Calculated properties

r2SCAN with HSE06 band edges gives a Sc vacancy (V_Sc) in CaSc₂S₄ in Pnma (site 4c at 0.06 0.25 0.39) (remark: further charges may be stable) a (-/+) CTL above the VBM of 0.61 eV, a (-/+) CTL below the CBM of 1.66 eV, a (3-/-) CTL above the VBM of 0.96 eV and a (3-/-) CTL below the CBM of 1.30 eV.

r2SCAN+rVV10 with HSE06 band edges gives As vacancy in Ca8AsP3I4 in R-3m (remark: further charges may be stable) a no. of unpaired electrons for defect charge +2 of 1 and a no. of unpaired electrons for defect charge +1 of 0.00.

DFT (r2SCAN) predicts that a random alloy of Ir0.75Ti0.25O2 in P42/mnm (remark: Its Ir was calculated without spin, though such an ion may have a moment. In our three tests the state with spin was the lower, so these values may be a wrong state's) has a mean Ir–O NN distance of 1.98 angstrom and a mean Ti–O NN distance of 1.96 angstrom.

r2SCAN with HSE06 band edges predicts that Li on the Ca site (Li_Ca) in breyite (calcium metasilicate) in P1̄ (site 2i at 0.41 0.77 0.35, in the growth that favours it most) has a formation energy in the +1 charge state with the Fermi level at the valence band maximum of 1.79 eV, a formation energy in the 0 charge state with the Fermi level at the valence band maximum of 1.90 eV and a formation energy in the -1 charge state with the Fermi level at the valence band maximum of 3.51 eV.

r2SCAN+rVV10 predicts that the (001) surface of MgCd2ZnTe4 in I-4 (ending in half a plane of CdZn over 2 Te) has a mean surface excess energy per unit area of 0.67 J m-2, an occupied surface-state level above the bulk VBM of 0.41 eV, an offset of the empty surface band minimum below the bulk CBM of 0.15 eV and a directionally averaged mean tensile surface stress f of 0.1 N/m.

DFT (r2SCAN) gives the (110) surface of antiperovskite Yb3SnO in Pm-3m (ending in half a plane of YbSnO over 2 Yb) a surface energy σ of 1.24 J m-2.

DFT (r2SCAN) gives the (110) surface of Y3SbO7 in Cmcm (ending in half a plane of O over 3 O, from the bulk band edges) an IP of 7.07 eV.

r2SCAN+rVV10 gives V₂O₃(SeO₃)₂ in P2₁/c an E_hull of 0.0 meV per atom, an atomization energy per atom of 4.86 eV/atom and a ρ_calc of 3.98 g/cm³.

hybrid DFT (HSE06) predicts that a Si vacancy (V_Si) in sinoite (disilicon dinitride oxide) (remark: the host may rearrange around v_Si(-2); v_Si can rearrange into a lower defect) has a spin magnetic moment in the -2 charge state of 0 Bohr magnetons.

r2SCAN with HSE06 band edges gives Bi on the Ga site (Bi_Ga) in ZB gallium arsenide (remark: further charges may be stable) a no. of unpaired electrons for defect charge +2 of 0.00, a no. of unpaired electrons for defect charge +1 of 1 and a no. of unpaired electrons for defect charge 0 of 0.00.

r2SCAN with HSE06 band edges gives an O vacancy (V_O) in double perovskite strontium magnesium tungstate in I4/m (site 8h at 0.22 0.29 0) (remark: further charges may be stable) a no. of unpaired electrons for defect charge +2 of 0.00, a no. of unpaired electrons for defect charge +1 of 1 and a no. of unpaired electrons for defect charge 0 of 0.00.

DFT (r2SCAN) predicts that the (10-10) surface of ZrCoGa in P-62m (ending in half a plane of ZrCoGa over Ga) has an atom-projected moment m of the Co atoms closest to the surface of 1.48 Bohr magnetons.

r2SCAN+rVV10 predicts that the (103) facet of stannite Ag₂CdSnS₄ (terminated by S over Sn, from the bulk band edges) has an electron affinity (EA) of 5.22 eV.

hybrid DFT (HSE06) gives Nb on the W site (Nb_W) in Mg₃WN₄ in Pmn2₁ a (2+/3+) CTL above the VBM of 0.17 eV, a (2+/3+) CTL below the CBM of 4.66 eV, a (0/2+) CTL above the VBM of 0.53 eV, a (0/2+) CTL below the CBM of 4.30 eV, a (-/0) CTL above the VBM of 0.67 eV and a (-/0) CTL below the CBM of 4.15 eV.

hybrid DFT (HSE06) predicts that a defect pair of B on the C site and P on the Si site (B_C–P_Si) in 4H-silicon carbide has a (0/+) CTL above the VBM of 0.11 eV and a (0/+) CTL below the CBM of 3.03 eV.

DFT (r2SCAN) predicts that a dilute Se solute in Cu6Sn5 in C2/c (remark: it replaces Sn; with a chemical potential of 0.0 eV for the replaced atom) has an enthalpy of solution from the pure element of 0.01 eV.